Calculated properties

formula, symmetry, case, method, result
barium chromium gallium oxide BaCr2GaO8, P-3, moments aligned ferromagnetically, GGA-PBEsol, atomic volume 14.0 Å³ per atom
lanthanum scandium phosphide La5ScP6, C2/m, -, PET-OMAD-S (machine-learned potential), bulk modulus B 75 GPa